Task: estimate the HSE06 result for Pd3As2S6 (R3).
Answer: calculated band gap 1.83 eV

Task: estimate the r2SCAN result for Au3 C3 La1 (P-1).
Answer: calculated band gap 0.00 eV

Task: estimate the DD-RSH-CAM with spin-orbit coupling result for Cs2 I4 Sn1 (Cmce).
Answer: calculated band gap 1.57 eV

Q: What does r2SCAN give for B1 Ir2 Sc6 (Fm-3m)?
A: The calculated band gap is 0.00 eV.